Simulation summary

compound; symmetry; system; functional; remark; formation energy [eV per atom]; experiment
polar orthorhombic O2Zr; -; -; PW91; doubtful: it includes the strain energy of another functional's geometry; -3.53; O2Zr (monoclinic, P21/c): formation enthalpy = -1094.8 kJ/mol (298 K)
indium tungsten oxide InWO3; No. 221; initial space group R-3c; DFT-PBE; -; -1.62; -
V3As2Se3; P-62m; -; DFT-PBEsol; -; -0.29; -
aluminum oxide Al2O3; No. 148; -; DFT-r2SCAN; doubtful: it includes the strain energy of another functional's geometry; -3.29; Al2O3 (corundum, R-3c): formation enthalpy = -1675.7 kJ/mol (single crystal, 298.15 K, combustion calorimetry)
LiHV2O6; R3; -; DFT-r2SCAN; -; -2.07; -
Fe-Mn compound Fe13Mn3; No. 123; -; DFT-PBE; -; 0.05; -
ruthenium cobalt silicide RuCo2Si3; No. 123; -; DFT-PBEsol; -; -0.58; -
PbCdSe2; Cm; -; r2SCAN+rVV10; doubtful: it includes the strain energy of another functional's geometry; -0.52; -
lead carbide Pb3C5; No. 156; -; DFT-PBE; -; 1.50; -
W2TeO9; Cm; -; DFT (LDA); doubtful: it includes the strain energy of another functional's geometry; -1.95; -
spinel Ga2O4Zn; -; -; DFT-r2SCAN; -; -2.01; -
SnZnSe2; R-3m; -; PET-OMat-S (machine-learned potential); -; -0.40; -